formula  symmetry  system  experimental value  functional  result
WMoO₄ (tungsten molybdenum oxide)  P6̄m2, #187  ε_biax = -3% in the (0001) plane  -  PBE+D3(BJ)  lattice constant a 2.738 Å; c lattice constant 10.10 Å; crystallographic density D_x 8.702 g/cm3; average nearest-neighbor distance 2.020 Å; minimum distance from Mo to its nearest neighbors 2.013 Å; d_max from Mo to its first coordination shell 2.013 Å
Li₂RhScO₄ (lithium rhodium scandium oxide)  P3̄m1, #164  -  -  PBEsol  lattice constant a 3.166 Å; c lattice constant 11.05 Å; crystallographic density D_x 3.906 g/cm3; average nearest-neighbor distance 1.846 Å; minimum distance from O to its nearest neighbors 1.766 Å; d_max from O to its first coordination shell 1.769 Å
MnTe (manganese telluride)  I4̄m2, #119  under 3 GPa pressure  MnTe (hexagonal, P63/mmc) at ambient pressure: density 6 g/cm³ (298 K)  PBEsol  lattice constant a 4.338 Å; crystallographic density D_x 5.516 g/cm3; average nearest-neighbor distance 2.615 Å; minimum distance from Te to its nearest neighbors 2.615 Å; d_max from Te to its first coordination shell 2.615 Å; (V − V_0)/V_0 -6.161 %
W5Mo2N7  P-6m2  -  -  PBEsol  lattice constant a 2.848 Å; c lattice constant 20.06 Å; crystallographic density D_x 14.25 g/cm3; average nearest-neighbor distance 2.164 Å; minimum distance from N to its nearest neighbors 2.141 Å; d_max from N to its first coordination shell 2.220 Å
alpha-quartz-type CO₂  -  -  CO2 (solid, Pa-3): density 1530 kg/m³ (194 K)  PBEsol  lattice constant a 4.028 Å; c lattice constant 4.593 Å; crystallographic density D_x 3.397 g/cm3; average nearest-neighbor distance 1.394 Å; minimum distance from C to its nearest neighbors 1.394 Å; d_max from C to its first coordination shell 1.399 Å
Al₄AsGa₄P₇  P3m1, #156  ε_[0001] = -1%, uniaxial  -  PBEsol  lattice constant a 3.874 Å; c lattice constant 25.19 Å; crystallographic density D_x 3.442 g/cm3; average nearest-neighbor distance 2.361 Å; minimum distance from P to its nearest neighbors 2.347 Å; d_max from P to its first coordination shell 2.366 Å
Ge₄HfSi₄Ti₂Zr  C222, #21  ε_[010] = -0.75%, uniaxial  -  r2SCAN  lattice constant a 8.652 Å; lattice parameter b 8.782 Å; c lattice constant 5.044 Å; crystallographic density D_x 6.657 g/cm3; average nearest-neighbor distance 2.616 Å; minimum distance from Ti to its nearest neighbors 2.641 Å
NaTlO (sodium thallium oxide)  P6₃mc, #186  -  -  PBEsol  lattice constant a 3.467 Å; c lattice constant 11.41 Å; crystallographic density D_x 6.806 g/cm3; average nearest-neighbor distance 2.349 Å; minimum distance from Tl to its nearest neighbors 2.453 Å; d_max from Tl to its first coordination shell 2.453 Å